We ran r2SCAN on Pd2CaGe2(103) [No. 139] (outermost layer Pd, subsurface Ge) and found that its direction-averaged surface stress (tensile positive) is 0.5 N/m. When nickel monosilicide(110) [No. 59] (outermost layer NiSi, subsurface NiSi) is calculated with r2SCAN, the direction-averaged surface stress (tensile positive) is 4.1 N/m. When PtYAs(10-14) [No. 194] (outermost layer PtAs, subsurface PtAs and 4 Y) is calculated with r2SCAN, the direction-averaged surface stress (tensile positive) is 0.8 N/m. When the (11-23) surface of Ti9O2N4 [P-3c1] (ending in half a plane of O2N4 over 9 Ti) is calculated with r2SCAN, the direction-averaged surface stress (tensile positive) is 1.0 N/m. We ran r2SCAN on the (010) surface of Au2Al [Pnnm] (ending in Au over Al) and found that its direction-averaged surface stress (tensile positive) is -0.4 N/m. When InCdSbTe(11-20) [No. 160] (outermost layer InCdSbTe, subsurface InCdSbTe) is calculated with r²SCAN+rVV10, the direction-averaged surface stress (tensile positive) is 0.4 N/m. We ran r2SCAN on W2Sr2N5(001) [No. 12] (outermost layer N, subsurface Sr) and found that its direction-averaged surface stress (tensile positive) is -0.8 N/m. We ran r2SCAN on the (001) surface of Er2Ni2In [Cmmm] (ending in half a plane of Er over Ni2In) and found that its direction-averaged surface stress (tensile positive) is 1.1 N/m. We ran r2SCAN on cubic Laves phase Co2Hf(100) (outermost layer a half-occupied layer of Hf, subsurface 2 Co) and found that its direction-averaged surface stress (tensile positive) is 1.3 N/m. We ran r2SCAN on Al3Pd5(010) [No. 55] (outermost layer Pd, subsurface Al) and found that its direction-averaged surface stress (tensile positive) is 1.4 N/m. We ran r2SCAN on Al4Hf3C6(10-11) [No. 166] (outermost layer C, subsurface Hf and Al) and found that its direction-averaged surface stress (tensile positive) is 0.1 N/m. We ran r2SCAN on ordered Cd0.25Zn0.75S(100) [No. 215] (outermost layer a half-occupied layer of Zn, subsurface 2 S) and found that its direction-averaged surface stress (tensile positive) is -0.4 N/m. We ran r2SCAN on Ni7CoSi8(001) [No. 2] (outermost layer Ni4Si4, subsurface CoNi3Si4) and found that its direction-averaged surface stress (tensile positive) is -0.3 N/m. We ran r2SCAN on Cr2YSiC(112) [No. 63] (outermost layer Cr, subsurface Si) and found that its direction-averaged surface stress (tensile positive) is 0.6 N/m. We ran r²SCAN+rVV10 on Al2Sr5As6(041) [No. 55] (outermost layer Al, subsurface As) and found that its direction-averaged surface stress (tensile positive) is 0.5 N/m. When Zn2Cu2Mg3P4(10-11) [No. 164] (outermost layer Mg, subsurface Cu, P and P) is calculated with r2SCAN, the direction-averaged surface stress (tensile positive) is -0.8 N/m.